DFT results

NH3 adsorbed on Si(100)-(2×1), with one F on each dimer atom, coverage 0.85 per nm², intact by ωB97M-V//r²SCAN+rVV10 (remark: not checked against measurements) -> adsorption energy, negative when adsorption is favourable -0.61 eV
I2 adsorbed on hydroxylated α-cristobalite SiO₂(101) with 4.9 single Si–OH groups per nm², coverage 0.61 per nm², intact by r²SCAN+rVV10 (remark: this method missed its lab check) -> adsorption energy, negative when adsorption is favourable -0.49 eV